Formula  Symmetry  System  Theory  Remark  Result
YSc₄AlN₆  Pmm2, orthorhombic  neutral missing Y atom (v_Y), 48-atom cell  r2SCAN+D3(BJ)  doubtful: the moment doesn't fit the electron count, so bands are partly filled on this k-mesh  cell spin magnetic moment 1.499 Bohr magnetons; largest local magnetic moment (spin contribution) 0.362 Bohr magnetons
Fe  Fm3̄m, cubic  -  WC  doubtful  mean density of states in a window of roughly ±0.4 eV centred on E_F 1.634 states/eV per atom
Fe₇Co  I4/mmm, tetragonal  (100) slab, 4.0 Å film  DFT-PBEsol  -  mean density of states in a window of roughly ±0.2 eV centred on E_F 1.111 states/eV per atom; spin polarisation in the vicinity of the Fermi level -52.32 %; largest local magnetic moment (spin contribution) 2.663 Bohr magnetons
Nb₃VIr₄  I4/mmm, tetragonal  -  DFT-r2SCAN  -  volume 15.4 Å^3/atom